bare Mo(110), reaction Mo(CO)6 → Mo(CO)5* + CO* at a full inhibitor layer of butanethiol (bound by BuSH → C4H9S* + ½ H2; 5.9 per nm²), 1.54 nm² cell
functional: r2SCAN+rVV10
remark: not checked against measurements; other bonds change too; the inhibitors move aside, over an unknown barrier
reaction energy (from the separated reactants to the adsorbed products): -1.01 eV

the reaction Ru(cymene)(chd)* → Ru(cymene)* + chd* on Ru(10-15), chd: 1,3-cyclohexadiene, cymene: p-cymene
functional: r2SCAN+rVV10//rev-vdW-DF2
remark: this method puts whole depositions too far uphill
reaction energy (each species adsorbed separately): -0.89 eV